Computed values

Nb3W [Cmme], (010) surface
functional: r2SCAN
γ_surf: 2.6 J m-2

Li6Cd5SnSb4 [P1], (322) surface
functional: r²SCAN+rVV10
γ_surf: 0.6 J m-2

K2HgZn2SnTe6 [C2/c], (10-1) surface
functional: r²SCAN+rVV10
remark: perhaps lowered by a distortion
γ_surf: 0.3 J m-2

hexagonal BaSnIr2O6(0001) [P63/m, no. 176]
functional: r2SCAN
γ_surf: 0.8 J m-2

4H-SiC [P63mc], (21-30) surface
functional: r2SCAN
γ_surf: 3.1 J m-2
experiment: SiC (hexagonal, P63mc): mean surface energy 3 J/m²

cubic ordered W0.75Mo0.25(110) [Pm-3n, no. 223]
functional: r²SCAN+rVV10
γ_surf: 4.1 J m-2

chalcopyrite MgSiP2(110)
functional: r²SCAN+rVV10
γ_surf: 1.0 J m-2

monoclinic ZnSi3ON4(530) [Cc, no. 9]
functional: r2SCAN
remark: may be polar
γ_surf: 1.8 J m-2

tetragonal Rb2CdGeTe4(110) [I-42m, no. 121]
functional: r²SCAN+rVV10
remark: may be polar
γ_surf: 0.7 J m-2

tetragonal Mg2SnGeP4(110) [I-4, no. 82]
functional: r2SCAN
γ_surf: 0.8 J m-2

orthorhombic Pd2AgAu2(001) [Cmmm, no. 65]
functional: r2SCAN
γ_surf: 1.4 J m-2

monoclinic Hg2PoSe(110) [P2/m, no. 10]
functional: r²SCAN+rVV10
γ_surf: 0.2 J m-2